Calculated properties

Q: What does r2SCAN give for Ge1 Te1 (space group R3m) (polar rhombohedral, pulled along [2-1-10], all other stress components relaxed to zero) (remark: past the first instability in r2SCAN)?
A: The transverse strain (perpendicular to the load and to [01-10], at 5% tensile strain) is -1.6 %, the transverse strain (perpendicular to the load and to [01-10], at 7.5% tensile strain) is -1.9 %, the transverse strain (perpendicular to the load and to [01-10], at 10% tensile strain) is -2.1 %, the transverse strain (perpendicular to the load and to [01-10], at 12.5% tensile strain) is -2.0 %, the transverse strain (perpendicular to the load and to [01-10], at 15% tensile strain) is -1.6 % and the transverse strain (perpendicular to the load and to [01-10], at 17.5% tensile strain) is -0.7 %.

Q: What does r2SCAN give for Ge3N4 (space group P63/m) (β-Si3N4-type structure, in tension along [0001], other stresses relaxed)?
A: The transverse strain (perpendicular to the load and to [2-1-10], at 15% tensile strain) is -3.2 %, the transverse strain (perpendicular to the load and to [2-1-10], at 17.5% tensile strain) is -3.8 %, the transverse strain (perpendicular to the load and to [2-1-10], at 20% tensile strain) is -4.7 %, the transverse strain (perpendicular to the load and to [2-1-10], at 22.5% tensile strain) is -5.6 % and the transverse strain (perpendicular to the load and to [2-1-10], at 25% tensile strain) is -6.6 %.

Task: estimate the r2SCAN result for ZnO (space group P63mc) (wurtzite structure, under a constant hydrostatic tension of 2 GPa, in tension along [0001], other stresses relaxed, stress and strain counted from the hydrostatic state).
Answer: transverse strain (perpendicular to the load and to [2-1-10], at 1% tensile strain) -0.3 %, transverse strain (perpendicular to the load and to [2-1-10], at 2.5% tensile strain) -0.8 %, transverse strain (perpendicular to the load and to [2-1-10], at 5% tensile strain) -1.5 %, transverse strain (perpendicular to the load and to [2-1-10], at 7.5% tensile strain) -2.2 %, transverse strain (perpendicular to the load and to [2-1-10], at 10% tensile strain) -2.7 % and transverse strain (perpendicular to the load and to [2-1-10], at 12.5% tensile strain) -3.1 %

Q: What does r2SCAN give for C1 Si1 (space group F-43m) ([210] tensile deformation with full transverse and shear relaxation)?
A: The transverse strain (perpendicular to the load and to [001], at 30% tensile strain) is 1.5 %, the transverse strain (perpendicular to the load and to [001], at 32.5% tensile strain) is 1.6 % and the transverse strain (perpendicular to the load and to [001], at 35% tensile strain) is 1.7 %.

Q: What does r2SCAN give for Al1 Co1 (space group Pm-3m) (constant hydrostatic P = 4 GPa, tension ∥ [111], other σij relaxed, σ and ε referenced to the state under P alone) (remark: run without spin, though a magnetic state lies lower at the highest stress)?
A: The transverse strain (along [1-10], at 15% tensile strain) is -2.7 %, the transverse strain (along [1-10], at 17.5% tensile strain) is -3.2 %, the transverse strain (along [1-10], at 20% tensile strain) is -3.7 %, the transverse strain (along [1-10], at 22.5% tensile strain) is -4.1 %, the transverse strain (along [1-10], at 25% tensile strain) is -4.6 % and the transverse strain (along [1-10], at 27.5% tensile strain) is -5.0 %.

Q: What does r2SCAN give for Be (space group P6_3/mmc) ([0001] tensile deformation with full transverse and shear relaxation)?
A: The transverse strain (perpendicular to the load and to [2-1-10], at 1% tensile strain) is 0.0 %, the transverse strain (perpendicular to the load and to [2-1-10], at 2.5% tensile strain) is 0.0 %, the transverse strain (perpendicular to the load and to [2-1-10], at 5% tensile strain) is 0.0 %, the transverse strain (perpendicular to the load and to [2-1-10], at 7.5% tensile strain) is -0.3 %, the transverse strain (perpendicular to the load and to [2-1-10], at 10% tensile strain) is -0.5 % and the transverse strain (perpendicular to the load and to [2-1-10], at 12.5% tensile strain) is -0.9 %.

Task: estimate the r2SCAN result for Al3 Nb1 (space group I4/mmm) (D022 structure, uniaxial tension along [100] at a constant hydrostatic pressure of 4 GPa, all other stress components relaxed, stress and strain measured from the hydrostatic state).
Answer: transverse strain (perpendicular to the load and to [010], at 1% tensile strain) -0.1 %, transverse strain (perpendicular to the load and to [010], at 2.5% tensile strain) -0.3 %, transverse strain (perpendicular to the load and to [010], at 5% tensile strain) -0.4 %, transverse strain (perpendicular to the load and to [010], at 7.5% tensile strain) -0.5 %, transverse strain (perpendicular to the load and to [010], at 10% tensile strain) -0.6 % and transverse strain (perpendicular to the load and to [010], at 12.5% tensile strain) -0.5 %

Task: estimate the r2SCAN result for Cl1 Na1 (space group Fm-3m) ([111] tensile deformation with full transverse and shear relaxation).
Answer: transverse strain (perpendicular to the load and to [1-10], at 15% tensile strain) -2.9 %, transverse strain (perpendicular to the load and to [1-10], at 17.5% tensile strain) -3.1 % and transverse strain (perpendicular to the load and to [1-10], at 20% tensile strain) -3.3 %

Q: What does r2SCAN give for Cu1 I1 (space group F-43m) ([110] tensile deformation with full transverse and shear relaxation)?
A: The transverse strain (perpendicular to the load and to [001], at 1% tensile strain) is 0.1 %, the transverse strain (perpendicular to the load and to [001], at 2.5% tensile strain) is 0.1 %, the transverse strain (perpendicular to the load and to [001], at 5% tensile strain) is 0.3 %, the transverse strain (perpendicular to the load and to [001], at 7.5% tensile strain) is 0.6 %, the transverse strain (perpendicular to the load and to [001], at 10% tensile strain) is 0.9 % and the transverse strain (perpendicular to the load and to [001], at 12.5% tensile strain) is 1.3 %.

Task: estimate the r2SCAN result for VN (space group Fm-3m) (in tension along [110], other stresses relaxed) (remark: in r2SCAN the structure is unstable, or nearly so, even before it's strained).
Answer: transverse strain (along [001], at 45% tensile strain) -8.0 % and transverse strain (along [001], at 47.5% tensile strain) -8.3 %

Q: What does r2SCAN give for N2 O1 Si2 (space group Cmc2_1) (sinoite, cell setting a > b > c, stretched along [001] with the remaining stresses relaxed)?
A: The transverse strain (perpendicular to the load and to [100], at 1% tensile strain) is -0.1 %, the transverse strain (perpendicular to the load and to [100], at 2.5% tensile strain) is -0.2 %, the transverse strain (perpendicular to the load and to [100], at 5% tensile strain) is -0.3 %, the transverse strain (perpendicular to the load and to [100], at 7.5% tensile strain) is -0.3 %, the transverse strain (perpendicular to the load and to [100], at 10% tensile strain) is -0.4 % and the transverse strain (perpendicular to the load and to [100], at 12.5% tensile strain) is -0.3 %.

Q: What does r2SCAN give for an ordered alloy with rhenium at a site fraction x = 1/16 on the tungsten sublattice of W (space group Im-3m) (neutral W15Re supercell, space group Pm-3m, uniaxial tension along [100], transverse stresses relaxed)?
A: The transverse strain (along [010], at 13.6% tensile strain) is -4.0 %, the transverse strain (along [010], at 15% tensile strain) is -4.5 % and the transverse strain (along [010], at 17.5% tensile strain) is -5.5 %.

Task: estimate the r2SCAN result for InAs (space group F-43m) (in compression along [111], other stresses relaxed).
Answer: transverse strain (along [1-10], at 12% compressive strain) 3.3 %, transverse strain (along [1-10], at 14% compressive strain) 4.0 %, transverse strain (along [1-10], at 16% compressive strain) 4.7 % and transverse strain (along [1-10], at 18% compressive strain) 5.4 %

Task: estimate the r2SCAN result for O2 Ti1 (space group I4_1/amd) (anatase structure, uniaxial tension along [110], all other stress components relaxed).
Answer: transverse strain (perpendicular to the load and to [001], at 1% tensile strain) -0.4 %, transverse strain (perpendicular to the load and to [001], at 2.5% tensile strain) -1.0 % and transverse strain (perpendicular to the load and to [001], at 5% tensile strain) -1.9 %

Task: estimate the r2SCAN result for Ge (space group P63/mmc) (hexagonal-diamond structure, in tension along [10-10], other stresses relaxed).
Answer: transverse strain (along [-12-10], at 1% tensile strain) -0.2 %, transverse strain (along [-12-10], at 2.5% tensile strain) -0.5 %, transverse strain (along [-12-10], at 5% tensile strain) -1.0 %, transverse strain (along [-12-10], at 7.5% tensile strain) -1.3 %, transverse strain (along [-12-10], at 10% tensile strain) -1.7 % and transverse strain (along [-12-10], at 12.5% tensile strain) -2.0 %

Q: What does r2SCAN give for an ordered alloy with carbon at a site fraction x = 1/8 on the nitrogen sublattice of Al1 N1 (space group P6_3mc) (wurtzite-derived Al8N7C supercell, neutral, Cm, under [0001] uniaxial tension, remaining stresses fully relaxed) (remark: the structure may change to another form before the highest stress; the cell distorts with no load, and only one orientation of that was followed)?
A: The transverse strain (along [11-20], at 18.4% tensile strain) is -2.4 %.

Q: What does r2SCAN give for ZrC (space group Fm-3m) (in tension along [110], other stresses relaxed)?
A: The transverse strain (along [001], at 1% tensile strain) is -0.2 %, the transverse strain (along [001], at 2.5% tensile strain) is -0.5 %, the transverse strain (along [001], at 5% tensile strain) is -0.9 %, the transverse strain (along [001], at 7.5% tensile strain) is -1.4 %, the transverse strain (along [001], at 10% tensile strain) is -1.9 % and the transverse strain (along [001], at 12.5% tensile strain) is -2.4 %.

Q: What does r2SCAN+rVV10 give for P (space group Cmce) (black-P-type (axes a < c < b), uniaxial tensile stress along [001])?
A: The transverse strain (perpendicular to the load and to [100], at 30% tensile strain) is -7.4 % and the transverse strain (perpendicular to the load and to [100], at 32.5% tensile strain) is -10.3 %.

Task: estimate the r2SCAN result for Al2 Pt1 (space group Fm-3m) (fluorite structure, [111] tension at a constant hydrostatic pressure of 8 GPa, other stress components relaxed, stress and strain relative to the hydrostatic state) (remark: past the first instability in r2SCAN).
Answer: transverse strain (perpendicular to the load and to [1-10], at 37.5% tensile strain) -11.2 %

Task: estimate the r2SCAN result for ZnTe (space group F-43m) (in tension along [110], other stresses relaxed).
Answer: transverse strain (perpendicular to the load and to [001], at 30% tensile strain) 1.0 % and transverse strain (perpendicular to the load and to [001], at 32.5% tensile strain) 1.0 %

Task: estimate the r2SCAN result for Si2 Ta1 (space group P6_222) (C40 structure, uniaxial tension along [0001], all other stress components relaxed) (remark: past the first instability in r2SCAN).
Answer: transverse strain (along [2-1-10], at 17.5% tensile strain) -2.6 %, transverse strain (along [2-1-10], at 20% tensile strain) -2.9 %, transverse strain (along [2-1-10], at 22.5% tensile strain) -3.3 % and transverse strain (along [2-1-10], at 25% tensile strain) -3.5 %

Q: What does r2SCAN give for Al (space group Fm-3m) (constant hydrostatic P = 8 GPa, tension ∥ [111], other σij relaxed, σ and ε referenced to the state under P alone) (remark: past the first instability in r2SCAN)?
A: The transverse strain (along [1-10], at 17.5% tensile strain) is -2.8 %.

Task: estimate the r2SCAN result for S1 Zn1 (space group F-43m) ([111] tensile deformation with full transverse and shear relaxation).
Answer: transverse strain (perpendicular to the load and to [1-10], at 13.8% tensile strain) -2.0 %, transverse strain (perpendicular to the load and to [1-10], at 15% tensile strain) -1.9 % and transverse strain (perpendicular to the load and to [1-10], at 17.5% tensile strain) -1.5 %

Q: What does r2SCAN give for N1 Ta1 (space group P-62m) (ε polymorph, pulled along [0001] with the five other stress components held at zero)?
A: The transverse strain (along [2-1-10], at 1% tensile strain) is -0.2 %, the transverse strain (along [2-1-10], at 2.5% tensile strain) is -0.5 %, the transverse strain (along [2-1-10], at 5% tensile strain) is -1.0 %, the transverse strain (along [2-1-10], at 7.5% tensile strain) is -1.5 %, the transverse strain (along [2-1-10], at 10% tensile strain) is -2.0 % and the transverse strain (along [2-1-10], at 12.5% tensile strain) is -2.4 %.

Q: What does PBEsol give for Ni3Al (space group Pm-3m) (L12 structure, in tension along [111], other stresses relaxed) (remark: past the first instability in PBEsol)?
A: The transverse strain (along [1-10], at 27.5% tensile strain) is -2.9 % and the transverse strain (along [1-10], at 30% tensile strain) is -3.0 %.

Q: What does r2SCAN give for Co1 Si1 (space group P2_13) (B20 structure, relaxed tension in the [111] direction)?
A: The transverse strain (perpendicular to the load and to [2-1-1], at 30% tensile strain) is -6.6 %.

Q: What does r2SCAN give for Se1 Zn1 (space group F-43m) ([111] tensile deformation with full transverse and shear relaxation)?
A: The transverse strain (perpendicular to the load and to [1-10], at 13.6% tensile strain) is -2.0 %, the transverse strain (perpendicular to the load and to [1-10], at 15% tensile strain) is -1.9 % and the transverse strain (perpendicular to the load and to [1-10], at 17.5% tensile strain) is -1.5 %.

Q: What does r2SCAN give for an ordered alloy with copper at a site fraction x = 1/16 on the ruthenium sublattice of Ru (space group P6_3/mmc) (P-6m2 Ru15Cu cell, zero net charge, [0001] tensile loading, transverse and shear stresses relaxed) (remark: run without spin, though a magnetic state lies lower at the highest stress)?
A: The transverse strain (along [2-1-10], at 12.5% tensile strain) is -2.4 %, the transverse strain (along [2-1-10], at 15% tensile strain) is -2.9 % and the transverse strain (along [2-1-10], at 17.5% tensile strain) is -3.3 %.

Q: What does r2SCAN give for Mo1 P1 (space group P-6m2) (WC-type phase, stretched in the [0001] direction under uniaxial stress conditions)?
A: The transverse strain (along [2-1-10], at 1% tensile strain) is -0.3 %, the transverse strain (along [2-1-10], at 2.5% tensile strain) is -0.7 %, the transverse strain (along [2-1-10], at 5% tensile strain) is -1.4 %, the transverse strain (along [2-1-10], at 7.5% tensile strain) is -2.1 %, the transverse strain (along [2-1-10], at 10% tensile strain) is -3.0 % and the transverse strain (along [2-1-10], at 12.5% tensile strain) is -4.0 %.

Q: What does r2SCAN give for F2 Mg1 (space group P4_2/mnm) (rutile-type, [100] uniaxial tension, all other stress components relaxed)?
A: The transverse strain (perpendicular to the load and to [010], at 30% tensile strain) is -3.1 % and the transverse strain (perpendicular to the load and to [010], at 32.5% tensile strain) is -3.3 %.

Q: What does r2SCAN give for N1 Sc1 (space group Fm-3m) ([111] tensile deformation with full transverse and shear relaxation)?
A: The transverse strain (along [1-10], at 1% tensile strain) is -0.2 %, the transverse strain (along [1-10], at 2.5% tensile strain) is -0.4 %, the transverse strain (along [1-10], at 5% tensile strain) is -0.7 % and the transverse strain (along [1-10], at 7.5% tensile strain) is -0.9 %.

Q: What does PBEsol give for Co1 Fe1 (space group Pm-3m) ([111] tensile deformation with full transverse and shear relaxation)?
A: The transverse strain (along [1-10], at 15% tensile strain) is -3.2 % and the transverse strain (along [1-10], at 17.5% tensile strain) is -3.7 %.